{"formula": "reconstructed adsorbate-free β-Ga2O3(010)", "case": "recoil ejection of O from the surface, one run with a 9.37 eV kick on the outermost O, 2-fold O-Ga bonded to the surface, 25° from the outward normal at a random open azimuth, 1.37 nm² surface cell at 0 K", "xc": "r2SCAN molecular dynamics", "atomic-sphere magnetic moment of the O at t = 6.11 fs [Bohr magnetons]": 0.00, "atomic-sphere magnetic moment of the O at t = 11.99 fs [Bohr magnetons]": 0.53, "atomic-sphere magnetic moment of the O at t = 18.6 fs [Bohr magnetons]": 0.71, "atomic-sphere magnetic moment of the O at t = 28.5 fs [Bohr magnetons]": 1.10, "atomic-sphere magnetic moment of the O at t = 39.74 fs [Bohr magnetons]": 1.26, "atomic-sphere magnetic moment of the O at t = 53.99 fs [Bohr magnetons]": 1.40}